formula & case & theory & remark & result \\
\hline
hydroxylated (101) face of α-cristobalite SiO₂ with 4.9 OH nm⁻² present as single silanols & band of the Si-O stretch of OH bonded to Si (mixed with the bend of OH bonded to Si; one mode per cell) at the reacting site after the step O-HfCl3* + H2O → O-HfCl2(OH)* + HCl (earlier: HfCl4 binds at O-H and loses Cl as HCl), cell area 1.6 nm² & PBEsol & not checked against measurements; the product may have lower forms & infrared intensity I_⊥ (per cell, field perpendicular to the surface plane) 38 km/mol \\
low-density amorphous InGaZnO₄ (5.53 g/cm³) & Ga atom (bonded to 4 O at 1.80 to 1.93 Å), quenched, defect-free, sample ID 6 & r²SCAN with semicore states & such values missed their lab check; a learned potential made the glass & NQCC C_Q for Ga-71 25.1 MHz \\